First-principles data

crystal	case	theory	remark	Ta 4f7/2 binding energy (referenced to the Fermi level, calibrated to one measured line) [eV]	ΔBE(Ta 4f7/2) vs. the substrate peak [eV]
Ta(110) (clean surface)	surface Ta atom (bonded to H and 10 Ta, and to N of the adsorbate; 0.1 Å above the adsorbate-free surface's top heavy atom) beside the adsorbed product of the step NH2* → NH* + H* (earlier: NH2 is adsorbed alone), coverage 0.81 × 10¹⁴ cm⁻²	PBEsol ΔSCF on r²SCAN+rVV10 geometries	the product may have lower forms	22.17	0.61